Simulation summary

With DFT (PBE), we obtain for CdZn5O6 (P3m1) (at 16 GPa) a relative change in volume ΔV/V0 of -10.05 %.

Calculations on Sc3HfCu8 (R3m, rhombohedral) with PET-OMat-S (machine-learned potential) yield a formation energy per atom of -0.2 eV/atom.